clean GaAs(110) surface, reaction In(CH3)3(g) → In(CH3)2* + CH3* (dissociative adsorption; In(CH3)2 goes to the As atom and CH3 to the Ga atom) at two top atoms that face each other across a trough (bare Ga and bare As), surface supercell of 1.35 nm²; r2SCAN+rVV10 (remark: not checked against measurements); adsorption energy before reaction (negative if bound) -1.16 eV; reaction energy (from the separated reactants to the product) -1.51 eV
AlMe2(OiPr) adsorbed on fluorinated rutile TiO2(110), with 5.2 terminal F and 5.2 bridging F per nm², adsorbed without dissociation, 0.87/nm²; r2SCAN+rVV10 (remark: the surface is metastable, as it has a lower form; at best metastable, as a reacted form is lower in r2SCAN+rVV10; a bond of the surface opens); net Bader charge on the adsorbate 0.41 e; vacuum level shift on adsorption -1.13 eV